DFT results

Pb4Sn4S2Te3Se3 (space group P2/m); DFT-HSE06 (remark: doubtful: it includes the strain energy of another functional's geometry); ΔH_mix relative to Pb2Sn2SSe3 (R-3m) and Pb2Sn2STe3 (R-3m): 22.12 meV/atom